First-principles data

Crystal  System  Functional  Average Bader charge of Lu [e]  Average Bader charge of Hf [e]  Average Bader charge of O [e]
antipolar orthorhombic (Pbca) HfO2 doped with 6.25 cat.% Lu, charge-compensated by oxygen vacancies on 1.56% of the O sites  Hf30Lu2O63 SQS supercell, one configuration, matched to the polar phase's (111) plane at 0% biaxial strain, own lowest-energy orientation  r2SCAN+rVV10  2.20  2.73  -1.37